Calculated properties

Formula & System & Method & Remark & Highest local vibrational mode frequency of the defect (harmonic, frozen host) [cm-1] & Bader partial charge on that fluorine [e] \\
\hline
fluorine interstitial defect in a-Ga-Zn-O, Ga/Zn = 5/1 & charge: -1, species: fluoride, F neighbors: Ga 1.93 Å, Ga 2.18 Å & r²SCAN & a learned potential made the glass & 415 & -0.80 \\